## oxygen vacancy with 2 adjacent Hf replaced by 2 La near the interface between amorphous HfO₂ and amorphous InGaZn₄O₇, 0.2 Å into the amorphous HfO2 from interface 1
HSE06 results
remark: one site in one model; shallow levels aren't counted
stable charge with the Fermi level at the VBM of amorphous InGaZn4O7: 2 e
stable charge with the Fermi level at the CBM of amorphous InGaZn4O7: 0.00 e

## Pt (111), bare, tetrakis(dimethylamido)hafnium adsorbed on a full inhibitor layer of trimethoxy(propyl)silane (bound by Si(nPr)(OMe)3 → SiC6H15O3* + ½ H2; 1.8 per nm²), less one molecule per cell,, 1.67 nm² cell
transition-state theory on rev-vdW-DF2//r²SCAN+rVV10 results
remark: not checked against measurements; with estimated vibrations
Arrhenius activation energy of molecular desorption (250 °C): 2.75 eV
log10 of the rate constant of molecular desorption in s⁻¹ (150 °C): -9.8
log10 of the rate constant of molecular desorption in s⁻¹ (250 °C): -3.5
log10 of the rate constant of molecular desorption in s⁻¹ (350 °C): 0.7

## non-crystalline SiCN hydrogenated to 39 at.% H (cell formula Si₃₆N₂₂C₂₈H₅₄), reaction Si-H + NH3 → Si-NH2 + H2 of one molecule with one Si-H bond, mean over 3 typical bonds
rev-vdW-DF2 on r²SCAN+rVV10 geometries results
remark: barely checked against measurements; the glass is a bond-switching model; probably about 0.2 eV too low, to judge by coupled cluster on molecules
activation barrier (from the molecule's lowest state beside the bond): 1.94 eV

## amorphous ternary oxide containing indium and gallium in a mole ratio of 3 to 1, O atom (of a hydroxyl; neighbours In at 2.15 Å (which has 6 O), In at 2.27 Å (5 O); H at 0.967 Å; 0.97 Å from the defect) at interstitial H (charge -1; as a hydroxyl; nearest metals In at 2.5 Å, In at 2.7 Å, In at 2.7 Å, In at 2.7 Å and In at 2.8 Å)
LAK on r²SCAN geometries results
remark: such values missed their lab check; a learned potential made the glass; it may ionize in a larger cell; metals trap two of the electrons, and in HSE06 such forms are almost never as stable as charge +1; the sign means little, as η is near 1
quadrupole coupling C_Q of ¹⁷O: -6.16 MHz
field-gradient asymmetry η: 0.80

## dissociation of adsorbed MoNF₂ into adsorbed MoNF and F on Mo/N-terminated β-Mo₂N(001)
rev-vdW-DF2 results
remark: this method puts whole depositions too far uphill
reaction energy (each species adsorbed separately): 0.00 eV

## gas-phase dissociative electron attachment e⁻ + Mo(NtBu) → Mo⁻ + NtBu
ωB97M-V//ωB97X-D3(BJ) results
remark: not checked against measurements; a ground state's spin is unsure
thermochemical threshold energy at 0 K: 2.72 eV

## amorphous SiO2 with 4.1 OH per nm², reaction [C4H12NSi]* + Ru(cymene)(chd) → [C4H12NSi]Ru(cymene)* + chd (Ru(cymene)(chd) = (1,3-cyclohexadiene)(p-cymene)ruthenium) at a full inhibitor layer of bis(dimethylamino)dimethylsilane (bound by SiMe2(NMe2)2 + H* → SiC4H12N* + C2H7N; 2.1 per nm²), 1.45 nm² cell, gas at 10 Pa
transition-state theory on ωB97M-V//r²SCAN+rVV10 results
remark: not checked against measurements; no saddle was found; one patch of a glass that a learned potential made; the products lie above the transition state; the slab has a lower form; with estimated vibrations
log10 of the reaction probability per collision (250 °C): -28.8

## amorphous In-Zn oxide (In:Zn = 1:3), Zn atom (bonded to 4 O; 3.89 Å from the defect) at an O vacancy (charge 0; the missing O was bonded to 1 In and 3 Zn; nearest metals Zn at 1.7 Å, Zn at 1.9 Å, In at 2.2 Å, Zn at 2.4 Å and Zn at 3.1 Å)
r2SCAN results
remark: not checked against measurements; a learned potential made the glass; it may ionize in a larger cell; with the core hole its sign may differ
initial-state Zn 1s binding-energy shift (relative to its element's mean in the defect-free film): -0.12 eV
initial-state Zn 1s binding-energy shift (relative to the same atom without the defect): 0.12 eV

## SiCl₂I₂ on Si-terminated CoSi₂(111)
RPBE//rev-vdW-DF2 results
remark: the same calculation in rev-vdW-DF2 missed its lab check
adsorption energy (negative if bound): 0.29 eV
formation energy (against HCl(g), SiH4(g), HI(g) and H2(g)): -2.21 eV

## Mo(C₂H₅)I₃* + H* → MoI₃* + C₂H₆* on Mo(110)
optB88-vdW//rev-vdW-DF2 results
remark: this method puts whole depositions too far uphill; a bond is so stretched that an adsorbate may be little more than its pieces
reaction energy (each species adsorbed separately): 0.23 eV

## amorphous ternary oxide containing indium and zinc in a mole ratio of 1 to 5, O atom (bonded to 1 In and 3 Zn at 2.03 to 2.21 Å), defect-free, quenched sample 2
r2SCAN results
remark: such values missed their lab check; a learned potential made the glass
quadrupole coupling C_Q of ¹⁷O: -2.09 MHz
field-gradient asymmetry η: 0.83

## cubic scandium oxide, N(O)-Hᵢ, charge 0, C1 symmetry, atom: the defect's N, with 1 H and 4 Sc as neighbours
r2SCAN results
single-atom (Einstein) wavenumber (stiffest axis, with all other atoms held): 959 cm-1
single-atom (Einstein) wavenumber (middle axis, with all other atoms held): 573 cm-1
single-atom (Einstein) wavenumber (softest axis, with all other atoms held): 434 cm-1

## gas-phase protolysis MoO2Cl2 + (CH3)3CNH2 → MoO2((CH3)3CNH)Cl + HCl
ωB97X-D3(BJ) results
activation entropy at 298 K and 1 bar (from separated reactants, singlet path): -177.7 J/(mol K)
zero-point contribution to the activation enthalpy (from separated reactants, singlet path): -10.9 kJ/mol

## amorphous Al2O3 with 7.2 OH per nm², benzotriazole adsorbed, 1.11 nm² cell, gas at 10 Pa
transition-state theory on HSE06-D3(BJ)//r²SCAN+rVV10 results
remark: not checked against measurements; includes a surface proton's move; one patch of a glass that a learned potential made; the slab has a lower form
log10 of the equilibrium fractional coverage by the intact molecule, ignoring reactions (250 °C): -0.4

## hydrolysis of the Si–C bond in Si(CH₂SiH₃)₂F-CH₂SiH₃ (a cluster model of SiC or SiCO) by water in aqueous solution, 3 further explicit waters, in pure water, associative path
LC-ωPBE-D3(BJ)/SMD//B3LYP-D4 results
remark: this method missed its lab check; the change with temperature is unreliable
log10 of the Eyring rate per bond in s⁻¹ (80 °C, in pure water): -16.8
log10 of the Eyring rate per bond in s⁻¹ (160 °C, in pure water): -12.9

## monoclinic hafnium oxide, Br(O) center, in its lowest form at each charge
HSE06 results
remark: not checked against measurements
lowest principal value of the elastic dipole (positive if it expands the crystal) (charge +1, Fermi level at the valence band top): 0.3 eV
middle principal value of the elastic dipole (positive if it expands the crystal) (charge +1, Fermi level at the valence band top): 10.0 eV
highest principal value of the elastic dipole (positive if it expands the crystal) (charge +1, Fermi level at the valence band top): 29.6 eV

## a-InGaZnO₄, O atom (bonded to 2 Ga and 1 Zn at 1.80 to 1.92 Å), defect-free, quenched sample 8
r²SCAN with semicore states results
remark: such values missed their lab check; a learned potential made the glass
quadrupole coupling C_Q of ¹⁷O: 4.38 MHz

## two-atom system of uncharged Ar and Pt in free space, lowest electronic state found, head-on collision, by centre-of-mass energy
scalar-relativistic LDA results
remark: not checked against measurements
distance of closest approach (at 300 eV): 0.843 Å
distance of closest approach (at 1000 eV): 0.612 Å
distance of closest approach (at 3000 eV): 0.432 Å

## wurtzite aluminum nitride, Li(Al) center, charge -2, no free-carrier scattering, 1e20 defects/cm³, averaged over directions
r²SCAN + T-matrix and Boltzmann transport results
remark: this method missed its lab check on dopants that give free carriers; the defect's scattering is probably a little low
lattice thermal conductivity at 300 K (with only the defect's force-constant change): 192 W/(m K)

## bare Cu(111), reaction HfCp(NMe2)3 → C11H22HfN3* + H* (by C-H scission; HfCp(NMe2)3 = (cyclopentadienyl)tris(dimethylamido)hafnium) at a full inhibitor layer of ethanethiol (bound by EtSH → C2H5S* + ½ H2; 6.1 per nm²), less one molecule per cell,, 1.48 nm² cell, gas at 10 Pa
transition-state theory on optB88-vdW//r²SCAN+rVV10 results
remark: not checked against measurements; a product has no bond to the surface, and might desorb; assumes that the H is carried off; the inhibitors move aside, over an unknown barrier; with estimated vibrations
log10 of the net rate per site in s⁻¹, ignoring competing reactions (150 °C): -10.6
log10 of the net rate per site in s⁻¹, ignoring competing reactions (250 °C): -9.1
log10 of the net rate per site in s⁻¹, ignoring competing reactions (350 °C): -8.0

## amorphous Ta2O5 with 4.7 OH per nm², reaction O-H* + HfCp(OMe)3 → O-Hf(C5H5)(OMe)2* + MeOH (HfCp(OMe)3 = (cyclopentadienyl)trimethoxohafnium), 1.27 nm² cell, gas at 10 Pa
transition-state theory on HSE06-D3(BJ)//r²SCAN+rVV10 results
remark: r2SCAN+rVV10 missed its lab check on sticking probabilities; includes a rearrangement of the surface; one patch of a glass that a learned potential made; the slab has a lower form; with estimated vibrations
Arrhenius activation energy of the reaction from the adsorbed state (250 °C): 0.57 eV
log10 of the rate constant of the reaction from the adsorbed state in s⁻¹ (250 °C): 8.7

## a-Si₃N₄ slab terminated by NH₂ (4.3 nm⁻²) and NH (4.3 nm⁻²), reaction N-H* + HfCl4 → N-HfCl3* + HCl at a full inhibitor layer of acetylacetone (enol) (bound by Hacac + NH2* → C5H7O2* + NH3; 3.4 per nm²), 1.16 nm² cell, gas at 10 Pa
transition-state theory on r²SCAN+rVV10 results
remark: not checked against measurements; an unconfirmed saddle; its edge-sharing tetrahedra may be unusually reactive; one patch of a glass that a learned potential made; the slab has a lower form; with estimated vibrations
log10 of the net rate per site in s⁻¹, ignoring competing reactions (150 °C): -23.5
log10 of the net rate per site in s⁻¹, ignoring competing reactions (250 °C): -17.1
log10 of the net rate per site in s⁻¹, ignoring competing reactions (350 °C): -14.5

## antipolar Pbca-HfO₂ with 3.12% of the host cations replaced by manganese and 1.56% of the oxygen sites left vacant to compensate, stress-free, one quasi-random Hf31MnO63 cell
HSE06 on r²SCAN+rVV10 geometries results
remark: not checked against measurements
highest filled level relative to the polar Pca21 phase's (aligned at the anions): -0.17 eV
lowest empty level relative to the polar Pca21 phase's (aligned at the anions): 0.02 eV

## ZnF₂ (bulk) (space group P42/mnm), etch reaction ZnF2(s) + HBr(g) → ZnFBr(g) + HF(g)
r²SCAN+rVV10 results
overall reaction energy per atom removed: 2.01 eV